DFT results

Formula, System, Theory, Remark, Hf 4f7/2 core-level shift with respect to the substrate line [eV]
"fluorinated monoclinic HfO2(-111), with 18.3 F per nm²", "surface Hf atom (bonded to 3 O and 4 F, and to As of the adsorbate; 2.1 Å below the adsorbate-free surface's top heavy atom) beside intact adsorbed AsH3, coverage 0.76 per nm²", HSE06 ΔSCF on r2SCAN+rVV10 geometries, "its lab check passed, but had no case like this; the surface is metastable, as it has a lower form; a bond of the surface opens; less sure for a transition metal in a compound", 0.90